{"formula": "Sr2TmNbO6", "sg": "Imm2", "xc": "HSE06", "density [g/cm³]": 6.25, "energy above competing phases [meV/atom]": 50}
{"formula": "La4Cu2Fe2O11", "sg": "Pm", "xc": "r2SCAN+rVV10", "volume [Å³ per atom]": 12.3}